{"formula": "ordered PbZr0.5Ti0.5O3", "sg": "P4mm, No. 99", "xc": "MACE-MPA-0+D3(BJ) (machine-learned potential)", "relative total energy (I4mm phase taken as zero) [meV per atom]": -7.08}